First-principles data

Formula & Symmetry & System & Functional & Remark & Surface energy per unit area [J m⁻²] \\
\hline
NaAu31S16 & R-3m & (01-12) surface & r2SCAN meta-GGA & perhaps lowered by a distortion & 0.5 \\